Compound; Symmetry; Theory; Resistivity × MFP, worst axis [×10⁻¹⁶ Ω m²]
AcSnH; Cmcm; DFT (r2SCAN); 80.9
orthorhombic ScZrAg intermetallic; Cmcm, orthorhombic; DFT (r2SCAN); 22.1